Simulation summary

## methylated amorphous SiO2 with 2.8 Si-CH3/nm² and 1.4 OH/nm² (model of SiOCH), reaction HexSH → C6H13S* + H* (by S-H scission, opening one of the surface's Si-O bonds; HexSH = hexanethiol), 1.45 nm² periodic slab, gas held at 10 Pa
transition-state theory on optB88-vdW//r2SCAN+rVV10 results
remark: r2SCAN+rVV10 missed its lab check on sticking probabilities; one patch of a glass that a learned potential made; the slab may have a lower form; with estimated vibrations
log10 of the rate constant from the adsorbed state in s⁻¹ at 250 °C: -6.2